Simulation summary

Mg4CdZnO6 (space group P-3m1) by DFT-LDA → hole eff. mass (directional harmonic avg.) 1.329 mₑ
LiBiSCl₂ (space group Cmcm) by r2SCAN+D3(BJ) (remark: doubtful) → hole eff. mass (directional harmonic avg.) 1.154 mₑ
Sn2SiGeO8 (space group Pmmm) by r2SCAN+D3(BJ) → hole eff. mass (directional harmonic avg.) 1.735 mₑ
magnesium sulfate (MgSO₄) (space group Cmcm) by r²SCAN → hole eff. mass (directional harmonic avg.) 2.124 mₑ
MgZnIn₄O₈ (space group F-43m) by r²SCAN (remark: doubtful) → hole eff. mass (directional harmonic avg.) 1.661 mₑ
Ge3Si13 (space group Pm), -0.75% biaxial strain in the (001) plane by GGA-PBE → hole eff. mass (directional harmonic avg.) 0.190 mₑ, E(ε) − E(0) 1.594 meV atom⁻¹, mean biaxial stress (tension positive) -1.582 GPa
Hf₃ZrO₈ (space group P1) by GGA-PBEsol (remark: doubtful) → hole eff. mass (directional harmonic avg.) 2.596 mₑ
ScLuF₆ (space group P2/m) by GGA-PBEsol (remark: doubtful) → hole eff. mass (directional harmonic avg.) 2.246 mₑ